Calculated properties

Task: estimate the LAK on r2SCAN geometries result for an O atom (bonded to 1 In, 1 Ga and 2 Zn; 3.69 Å from the defect) at an O vacancy holding one H (charge +1; as H on metal; the missing O was bonded to 2 In and 2 Ga; nearest metals Ga at 1.8 Å, In at 2.1 Å, Ga at 2.3 Å, In at 2.5 Å and In at 3.6 Å) in melt-quenched amorphous InGaZnO4 (quench rate 270 K/ps) (remark: such values missed their lab check; a learned potential made the glass).
Answer: ¹⁷O C_Q 2.59 MHz